Within r2SCAN+rVV10//rev-vdW-DF2, the Langmuir–Hinshelwood step AlF(a) + H(a) → Al(a) + HF(a) on the (0001) face of Ru (remark: this method puts whole depositions too far uphill) is found to have a reaction energy with each species adsorbed separately of 2.57 eV. Within r2SCAN+rVV10//rev-vdW-DF2, the surface step CH2CHCHCH2O* + O* → CH2CHCHCHO* + OH* on the (111) face of rhodium (remark: not checked against measurements; the slab's lower magnetic state isn't used) is found to have a reaction energy with each species adsorbed separately of -0.37 eV. The reaction OH* + imidazole → N2C3H3* + H2O on a-HfO2 (6.7 OH/nm²) (1.19 nm² supercell) was studied in rev-vdW-DF2//r2SCAN+rVV10 (remark: not checked against measurements; one patch of a glass that a learned potential made; other bonds change too), where its ΔE_rxn (separated reactants → separated products) equals 1.11 eV and its E_des of the gaseous product equals 1.79 eV. The reaction O-SiHMe2* + H → O-SiHMe(CH2)* + H2 (hydrogen abstraction by a radical; following O-H* + SiH2Me2 → O-SiHMe2* + H2; the grafted Si is bonded to one O of the surface) on SiO2(101) (α-cristobalite, 4.9 single silanols/nm²) (1.63 nm² supercell) was studied in HSE06-D3(BJ)//r2SCAN+rVV10 with a ωB97M-V cluster correction (remark: not checked against measurements), where its ΔE_rxn (separated reactants → separated products) equals 0.00 eV, its energy of the adsorbed products relative to the separated reactants, prior to desorption equals -0.02 eV and its E_des of the gas-phase product equals 0.03 eV. Within rev-vdW-DF2, the reaction tmm* → CH2CCH2* + CH2* on Cu(111) (tmm: trimethylenemethane) (remark: not checked against measurements) is found to have a reaction energy with each species adsorbed separately of 1.87 eV. Within rev-vdW-DF2//r2SCAN+rVV10, the reaction MoO2Cl2 → MoO2Cl* + Cl* at a full inhibitor layer of thiophene (bound by thiophene → C4H4S*; 2.6 per nm²), less one molecule per cell, on bare Mo(110) (1.54 nm² cell) (remark: not checked against measurements) is found to have a final-state energy with products adsorbed, relative to reactants at infinite separation of -4.44 eV. Within r2SCAN+rVV10//rev-vdW-DF2, the reaction CH2CHC* → CHCHC* + H* on Ni/Si-terminated NiSi(010) (axes b < a < c) (remark: not checked against measurements) is found to have a reaction energy with each species adsorbed separately of 0.08 eV. Within RPBE//rev-vdW-DF2, the step in which adsorbed Al(C2H5)2 and adsorbed RhCl(CO)2 react to give adsorbed Al(C2H5)2Cl and adsorbed Rh(CO)2 on Al/Rh-terminated RhAl(110) (remark: this method puts whole depositions too far uphill) is found to have a reaction energy with each species adsorbed separately of -0.83 eV. the reaction CH3C(CH)OH* → CH3C(CH)O* + H* on Si-terminated NiSi2(111) was studied in rev-vdW-DF2 (remark: not checked against measurements), where its reaction energy with each species adsorbed separately equals -0.67 eV. Within optB88-vdW//r2SCAN+rVV10, the reaction [C6H6N]* + MoCl5 → Cl* + [C6H6N]MoCl4 at a full inhibitor layer of aniline (bound by aniline → C6H6N* + ½ H2; 4.3 per nm²) on bare NiAl(110) surface (0.92 nm² supercell) (remark: not checked against measurements; other bonds change too) is found to have a final-state energy with products adsorbed, relative to reactants at infinite separation of -1.49 eV and a ΔE_rxn (separated reactants → separated products) of -0.21 eV. SiF2CH3* dissociation to CH3* + SiF2* on CoSi2(111)-Si was studied in optB88-vdW//rev-vdW-DF2 (remark: not checked against measurements), where its reaction energy with each species adsorbed separately equals 0.25 eV. the CH2OH* → CHOH* + H* step on the Si-terminated RhSi(011) slab (MnP prototype, axes b < a < c) was studied in optB88-vdW//rev-vdW-DF2 (remark: not checked against measurements), where its reaction energy with each species adsorbed separately equals 0.39 eV. The reaction O-H* + O-SiH(NMe2)2* → (O)2SiH(NMe2)* + HNMe2 (later ligand exchange; following O-H* + SiH(NMe2)3 → O-SiH(NMe2)2* + HNMe2; the grafted Si is bonded to one O of the surface) on a-InGaZnO4 with 6.9 OH/nm² (1.16 nm² surface cell) was studied in r2SCAN+rVV10 (remark: not checked against measurements; may be largely strain; one patch of a glass that a learned potential made), where its ΔE_rxn (separated products) equals 1.22 eV, its ΔE_rxn (adsorbed products, before desorption) equals 0.58 eV and its desorption energy of the gas-phase product equals 0.64 eV. the reaction CH3O* → CH3* + O* on Si-terminated C49-TiSi2(021) (axes a < c < b) was studied in RPBE//rev-vdW-DF2 (remark: not checked against measurements), where its reaction energy with each species adsorbed separately equals -1.06 eV. The reaction Si-O + H2O → Si-OH + H-O of one molecule with one Si-O bond in organosilicate glass (SiCOH) with two methyl groups to three Si (modelled as Si27C18O45H54) (at one 1.63 Å bond picked for a low transition state, with the attacked Si bonded to 4 O, and the leaving O to 2 Si at an angle of 126° to the bond) was studied in PBE0-D3(BJ) on r2SCAN+rVV10 geometries (remark: the same calculation in r2SCAN+rVV10 missed its lab check on reaction energies; the glass is a bond-switching model), where its ΔEr with respect to the isolated gas molecule and the empty glass host (exothermic if < 0) equals -0.31 eV. Within optB88-vdW//rev-vdW-DF2, the reaction Al(C2H5)I2* → Al(C2H5)I* + I* on Al-terminated γ-TiAl(110) (remark: this method puts whole depositions too far uphill) is found to have a reaction energy with each species adsorbed separately of -0.01 eV. Al(Me-amd)(CH3)* → Al(Me-amd)* + CH3* on the Al/Ir-terminated IrAl(110) surface (Me-amd: N,N'-dimethylacetamidinate) was studied in rev-vdW-DF2 (remark: this method puts whole depositions too far uphill), where its reaction energy with each species adsorbed separately equals -0.12 eV. Within HSE06-D3(BJ)//r2SCAN+rVV10, the etch step (*Si)2SiH2 + H(g) → (*Si)SiH3 + *Si• (H• breaking the Si-Si back bond; once the site has reacted with 1 H2) on Si(100)-(2×1), with one H on each dimer atom (1.18 nm² cell) (remark: not checked against measurements) is found to have a reaction energy ΔEr from the isolated reactants to the product of -1.00 eV. The reaction N-H* + Ru(tmm)(CO)3 → N-Ru(CO)3(tmm·H)* (Ru(tmm)(CO)3 = tricarbonyl(trimethylenemethane)ruthenium) at a full inhibitor layer of HCOOH (bound by HCOOH + NH2* → CHO2* + NH3; 4.3 per nm²), less one molecule per cell, on a-Si3N4 with 4.3 NH2/nm² and 4.3 NH/nm² (1.16 nm² supercell) was studied in ωB97M-V//r2SCAN+rVV10 (remark: not checked against measurements; its edge-sharing tetrahedra may be unusually reactive; one patch of a glass that a learned potential made; the slab has a lower form), where its final-state energy with products adsorbed, relative to reactants at infinite separation equals -0.16 eV. The reaction Zr-O + H2O → Zr-OH + H-O of one molecule with one Zr-O bond in amorphous Zr2Al2O7 (at one 2.38 Å bond picked as typical, with the attacked Zr bonded to 7 O, and the leaving O to 1 Al and 3 Zr at angles of 87°, 90° and 129° to the bond) was studied in r2SCAN+rVV10 (remark: this method missed its lab check on reaction energies; a learned potential made the glass; other bonds change too; the search is unsure in glasses with a metal; the molecule splits at another bond first; the attacked bond doesn't fully break), where its ΔEr with respect to the isolated gas molecule and the empty glass host (exothermic if < 0) equals 1.32 eV. Within optB88-vdW//rev-vdW-DF2, the dissociation of adsorbed CHCCHCHC to adsorbed CHCCH and CHC on N-terminated ε-TaN(10-11) (remark: not checked against measurements) is found to have a reaction energy with each species adsorbed separately of -0.23 eV. The reaction Si-CH3 + NH3 → Si-NH2 + CH4 of one molecule with one Si-CH3 bond in hydrogenated amorphous silicon carbonitride (SiCN:H) with 39% H (modelled as Si36N22C28H54) (at one 1.85 Å bond picked for a low product, with the attacked Si bonded to 2 N and 2 C, and the leaving C to 3 H and 1 Si at angles of 108°, 110° and 114° to the bond) was studied in rev-vdW-DF2 on r2SCAN+rVV10 geometries (remark: the same calculation in r2SCAN+rVV10 missed its lab check on reaction energies; the glass is a bond-switching model), where its reaction energy (relative to the gas-phase molecule and pristine glass, by-product in the gas phase, negative if exothermic) equals -0.94 eV. the F-transfer step from adsorbed CF2O to the Ir(211) surface, CF2O* → CFO* + F* was studied in optB88-vdW//rev-vdW-DF2 (remark: not checked against measurements), where its reaction energy with each species adsorbed separately equals -1.12 eV. Within rev-vdW-DF2, the reaction Al(C2H5)* → Al* + C2H5* on Al/Sc-terminated Al3Sc(111) precovered with 13.8 Al per nm² (surface cell area 1.16 nm²) (remark: this method puts whole depositions too far uphill) is found to have a reaction energy with each species adsorbed separately of 0.32 eV. Within RPBE//rev-vdW-DF2, the reaction Al(CH3CH(CH2)CH3)(acac)* → Al(CH3CH(CH2)CH3)* + acac* on Al-terminated θ-CuAl2(001) (acac: acetylacetonate) (remark: this method puts whole depositions too far uphill; the surface itself rearranges) is found to have a reaction energy with each species adsorbed separately of 0.47 eV. the decomposition of surface-bound N2H4 to 2 surface-bound NH2 fragments on hafnium/nitrogen-terminated HfN(100) was studied in r2SCAN+rVV10//rev-vdW-DF2 (remark: not checked against measurements; the program warned about an electronic state), where its reaction energy with each species adsorbed separately equals -3.13 eV. Within r2SCAN+rVV10//rev-vdW-DF2, the dissociation of CH3C(CH)CH2* into CH3C(CH)CH* and H* on Si-terminated hexagonal MoSi2(10-11) (remark: not checked against measurements) is found to have a reaction energy with each species adsorbed separately of -0.51 eV. Within rev-vdW-DF2, the reaction cyclo[CCHCHCHCH]* → CHCHCHCHC* on Co(0001) (remark: not checked against measurements) is found to have a reaction energy with each species adsorbed separately of -0.53 eV. the reaction CCN* → C2* + N* on Si-terminated Mo3Si(110) was studied in r2SCAN+rVV10//rev-vdW-DF2 (remark: not checked against measurements), where its reaction energy with each species adsorbed separately equals -0.01 eV. Within r2SCAN on r2SCAN+rVV10 geometries, the reaction Si-N + H2 → Si-H + H-N of one molecule with one Si-N bond in silicon-rich amorphous SiN:H network in which H makes up 13% of the atoms (Si52N56H16 cell) (on average for 3 bonds taken as representative) (remark: the same calculation in r2SCAN+rVV10 missed its lab check on reaction energies; the glass is a bond-switching model; at some sites the attacked bond doesn't fully break) is found to have a ΔEr with respect to the isolated gas molecule and the empty glass host (exothermic if < 0) of 1.21 eV. Within HSE06-D3(BJ)//r2SCAN+rVV10, the ligand transfer O* + SO2Cl2 → O-SO2Cl* + Cl*, which hands Cl to a top Mg atom (originally bonded to 5 O) on bare MgO(100) surface (1.41 nm² surface cell) (remark: not checked against measurements; the ligand ends on another atom) is found to have a reaction energy ΔEr from the isolated reactants to the product of -2.04 eV. Within rev-vdW-DF2//r2SCAN+rVV10, the reaction N-H* + HfCl4 → N-HfCl3* + HCl on AlN(0001) surface terminated by NH2 on three quarters of the top Al and by NH3 on the remaining quarter (1.00 nm² supercell) (remark: not checked against measurements; the polar slab has an unscreened field) is found to have a final-state energy with products adsorbed, relative to reactants at infinite separation of -0.97 eV, a ΔE_rxn (separated reactants → separated products) of -0.55 eV and an E_des of the gaseous product of 0.42 eV.